Computed values

With DFT-LDA, we obtain for Br1 Cl1 Na2 [P4/mmm, #123] an energy of mixing from NaBr and NaCl in the Fm-3m structure of 13.30 meV/atom. With DFT-LDA, we obtain for Br1 Cl3 Na4 [Pm3̄m, #221] an energy of mixing from NaBr and NaCl in the Fm-3m structure of 10.22 meV/atom.